DFT results

threefold-coordinated Ge with two Si and one Ge neighbours and an unpaired dangling bond, near SiO₂ on relaxed Si₀.₂₅Ge₀.₇₅(001), 0.9 Å into the Si0.25Ge0.75 from interface 1
functional: TASK
remark: one site in one model; shallow levels aren't counted
q(E_F = E_VBM), Si₀.₂₅Ge₀.₇₅: 0.00 e
stable charge q at the Si₀.₂₅Ge₀.₇₅ conduction-band edge Fermi level position: -1 e